Calculated properties

## MnB4 [Immm, No. 71], 120° spiral magnetic order
DFT (PBEsol) results
lattice constant a: 2.931 Å
lattice constant b: 4.586 Å
lattice constant c: 5.347 Å
density: 4.536 g/cm³
mean distance to the nearest neighbour: 1.772 Å
expt.: MnB4 (monoclinic): density 4.45 g/cm³ (theoretical density from lattice)

## TiMnCrO6 [P312, No. 149]
r2SCAN meta-GGA results
remark: not the ground state
lattice constant a: 4.810 Å
lattice constant c: 4.309 Å
density: 4.823 g/cm³

## NiAu2CuSn4 [C2/m]
r2SCAN meta-GGA results
lattice constant a: 12.86 Å
lattice constant b: 4.162 Å
lattice constant c: 7.257 Å
density: 10.26 g/cm³
mean distance to the nearest neighbour: 2.623 Å
β of the conventional cell: 124.3 °

## Ag9InSn2 [P-6m2, No. 187]
r2SCAN meta-GGA results
lattice constant a: 3.071 Å
lattice constant c: 28.36 Å
density: 9.482 g/cm³
mean distance to the nearest neighbour: 2.911 Å
shortest distance from Sn to its first shell of neighbours: 3.059 Å
longest distance from Sn to its first shell of neighbours: 3.071 Å

## calcite-type InBO3 [R-3c]
r2SCAN meta-GGA results
lattice constant a: 4.850 Å
lattice constant c: 15.51 Å
density: 5.473 g/cm³
mean distance to the nearest neighbour: 1.538 Å
shortest distance from In to its first shell of neighbours: 2.174 Å
longest distance from In to its first shell of neighbours: 2.174 Å
expt.: a = 4.78, c = 15.49 Å (G0_1 (calcite type))

## Y2C3N6 [C2/m, No. 12]
HSE06 hybrid DFT results
lattice constant a: 14.29 Å
lattice constant b: 3.786 Å
lattice constant c: 5.206 Å
density: 3.534 g/cm³
mean distance to the nearest neighbour: 1.421 Å
β of the conventional cell: 96.02 °

## NbSi2C3 [P3m1, No. 156], 6 GPa
r2SCAN meta-GGA results
lattice constant a: 3.126 Å
lattice constant c: 15.98 Å
density: 4.546 g/cm³
mean distance to the nearest neighbour: 1.922 Å

## GeSc2S2Te2 [Imm2], +0.75% uniaxial strain along [010]
r2SCAN meta-GGA results
lattice constant a: 5.488 Å
lattice constant b: 5.788 Å
lattice constant c: 11.16 Å
density: 4.513 g/cm³
mean distance to the nearest neighbour: 2.577 Å
shortest distance from Sc to its first shell of neighbours: 2.516 Å

## InAl2GaAs2Sb2 [Cm]
r2SCAN meta-GGA results
lattice constant a: 15.72 Å
lattice constant b: 4.253 Å
lattice constant c: 7.347 Å
density: 4.810 g/cm³
mean distance to the nearest neighbour: 2.543 Å
β of the conventional cell: 117.4 °

## YTaO4 [Cmc21, No. 36], uniaxial strain ∥ [001]: +1.5%
r2SCAN meta-GGA results
lattice constant a: 3.841 Å
lattice constant b: 15.06 Å
lattice constant c: 5.495 Å
density: 6.977 g/cm³
mean distance to the nearest neighbour: 2.002 Å
shortest distance from Ta to its first shell of neighbours: 1.875 Å
expt.: unstrained YTaO4 (phase not stated): density 7.5 g/cm³ (Nb-activated phosphor)

## BaCu4Se3 [Cmcm, No. 63]
r2SCAN meta-GGA results
lattice constant a: 4.105 Å
lattice constant b: 15.09 Å
lattice constant c: 10.35 Å
density: 6.515 g/cm³
mean distance to the nearest neighbour: 2.523 Å
shortest distance from Cu to its first shell of neighbours: 2.384 Å

## In2Ga3P5 [Imm2]
HSE06 hybrid DFT results
lattice constant a: 3.980 Å
lattice constant b: 20.00 Å
lattice constant c: 5.629 Å
density: 4.402 g/cm³
mean distance to the nearest neighbour: 2.399 Å
shortest distance from Ga to its first shell of neighbours: 2.362 Å